Calculated properties

According to r²SCAN+rVV10, the (11-1) surface of AgInSeS [#9] (top layer Se, then In, from the bulk band edges) has an ionization potential of 5.71 eV.